First-principles data

When the etch step (*Si)SiCl3 → *SiCl + SiCl2(g) (SiCl2 leaving; once the site has reacted with 2 HCl) on Si(110) with a monolayer of H (one on each outermost Si atom) (1.25 nm² cell) is calculated with rev-vdW-DF2//r2SCAN+rVV10 (remark: r2SCAN+rVV10 missed its lab check on barriers; a higher saddle may lie on the way; a lower path may exist; may include the relief of strain in an etched pit; other bonds change too), the reverse activation energy relative to the adsorbed products is 1.58 eV.